DFT results

α-gallium nitride, Mn_Ga-Cd_Ga pair, charge 0, spin 3/2, about Cs symmetry, nucleus: Ga with 4 N at 1.93 to 1.96 Å, 3.21 Å from the atom with the most spin, mean of 2 alike by HSE06 hybrid DFT → ⁶⁹Ga quadrupolar coupling constant CQ 14.1 MHz, electric field gradient asymmetry parameter 0.73, site spin magnetisation (Voronoi-cell integration) 0.011 electrons, spin-up minus spin-down s occupation in the atom's PAW sphere 0.005 electrons, Np↑ − Np↓ in the atom's PAW sphere 0.009 electrons, d-orbital spin population in the atom's PAW sphere -0.001 electrons
β-gallium(III) oxide [C2/m], Ag_Ga center, charge 0, spin 1, on the Ga site with 6 O at a mean 2.00 Å, about Cs symmetry, nucleus: Ga with 4 O at 1.83 to 1.86 Å, 3.36 Å from the atom with the most spin, mean of 2 alike by PBEsol on HSE06 geometries → ⁶⁹Ga quadrupolar coupling constant CQ 13.0 MHz, site spin magnetisation (Voronoi-cell integration) 0.003 electrons